First-principles data

Magnesium incorporated on the aluminum sublattice in θ-Al2O3 (charge +1, spin 1, on the Al site with 6 O at a mean 1.93 Å, about Cs symmetry, nucleus: O with 3 Al at 1.77 to 1.90 Å, 3.06 Å from the atom with the most spin) was studied in hybrid DFT (HSE06), where its principal ¹⁷O hyperfine value (smallest in size) equals -0.30 MHz, its principal ¹⁷O hyperfine value (middle in size) equals 0.94 MHz, its principal ¹⁷O hyperfine value (largest in size) equals -7.51 MHz and its core-polarization part of the isotropic ¹⁷O hyperfine coupling equals 2.45 MHz. Within hybrid DFT (HSE06), tin incorporated on the hafnium sublattice paired with magnesium incorporated on the hafnium sublattice in m-HfO2 (charge -1, spin 1/2, about C1 symmetry, nucleus: O with 1 Sn at 2.04 Å and 2 Hf at 2.07 to 2.18 Å, 2.72 Å from the atom with the most spin) (remark: this charge is never the stable one) is found to have a principal ¹⁷O hyperfine value (smallest in size) of -0.53 MHz, a principal ¹⁷O hyperfine value (middle in size) of -0.89 MHz, a principal ¹⁷O hyperfine value (largest in size) of -21.9 MHz and a core-polarization part of the isotropic ¹⁷O hyperfine coupling of 5.62 MHz. Within hybrid DFT (HSE06), strontium incorporated on the zirconium sublattice paired with chlorine incorporated on the oxygen sublattice in baddeleyite (ZrO2) (charge -2, spin 1/2, on the O site with 3 Zr at a mean 2.09 Å, about C1 symmetry, nucleus: O with 4 Zr at 2.11 to 2.40 Å, 2.14 Å from the atom with the most spin) is found to have a principal ¹⁷O hyperfine value (smallest in size) of 6.64 MHz, a principal ¹⁷O hyperfine value (middle in size) of -9.13 MHz, a principal ¹⁷O hyperfine value (largest in size) of 10.1 MHz and a core-polarization part of the isotropic ¹⁷O hyperfine coupling of 1.98 MHz. Chromium incorporated on the tin sublattice in rutile SnO2 (space group P42/mnm, #136) (charge +2, spin 1, about C2v symmetry, nucleus: O with 2 Sn at 2.21 Å and 1 Cr at 2.26 Å, 2.26 Å from the atom with the most spin) was studied in hybrid DFT (HSE06), where its principal ¹⁷O hyperfine value (smallest in size) equals 38.9 MHz, its principal ¹⁷O hyperfine value (middle in size) equals 39.6 MHz, its principal ¹⁷O hyperfine value (largest in size) equals -161 MHz and its core-polarization part of the isotropic ¹⁷O hyperfine coupling equals 58.1 MHz.